Compound & Space group & System & Functional & Remark & Result \\
\hline
ZrI$_4$ & P$\bar{4}$3m & biaxially strained by +2% in the (001) plane & mBJ & doubtful & hole conductivity effective mass (directional harmonic mean) 2.177 m_0 \\
kesterite-type Cu$_2$ZnGeSe$_4$ & - & - & PET-OMat-S+D3(BJ) (machine-learned potential) & - & bulk modulus B$_0$ 66 GPa \\